Computed values

Crystal & Space group & Case & Theory & Quadrupolar coupling constant CQ for nitrogen-14 [MHz] & Voronoi spin population of the atom [electrons] \\
\hline
wurtzite AlN & P63mc & nearest-neighbor O(N)–Li(Al) pair, charge 0, spin 1/2, about Cs symmetry, nucleus: N with 4 Al at 1.88 to 1.89 Å, 2.9 Å from the atom with the most spin & r²SCAN on HSE06 geometries & 0.19 & 0.046 \\